DFT results

formula & space group & functional & basal-plane ρλ [10⁻¹⁶ Ω m²] & out-of-plane (c-axis) ρλ product [10⁻¹⁶ Ω m²] \\
\hline
NbAlN2 & P3m1 & r2SCAN meta-GGA & 18.03 & 14.07 \\